DFT results

| Formula | Symmetry | Case | observed | Functional | Electron affinity χ [eV] |
|---|---|---|---|---|---|
| wurtzite mercury telluride | - | (10-10) face, 8.0 Å film | HgTe (F-43m): electron affinity 5.5 eV | PBEsol | 4.21 |
| GaS | R-3m | sheet, 3 layers | - | PBE0@PBE | 3.30 |